Computed values

At the PBE0-D3(BJ) level, the gas-phase reaction SiCl(OiPr)3 → Si(OiPr)3 + Cl shows a Si-L bond length in the reactant (L = leaving ligand, bound through Cl) of 2.069 Å, an overall Wiberg-Mayer bond order between the leaving ligand and the rest of the complex of 0.81, a relaxed bond force constant k_relaxed for the bond that dissociates of 249 N/m, a QTAIM charge of the leaving ligand in the reactant of -0.79 e and a vertical electronic dissociation energy (unrelaxed fragments) of 506 kJ mol⁻¹.
At the PBE0-D3(BJ) level, the gas-phase reaction SiCl3(OMe) → SiCl2(OMe) + Cl shows a Si-L bond length in the reactant (L = leaving ligand, bound through Cl) of 2.033 Å, an overall Wiberg-Mayer bond order between the leaving ligand and the rest of the complex of 0.88, a relaxed bond force constant k_relaxed for the bond that dissociates of 292 N/m, a QTAIM charge of the leaving ligand in the reactant of -0.76 e and a vertical electronic dissociation energy (unrelaxed fragments) of 466 kJ mol⁻¹.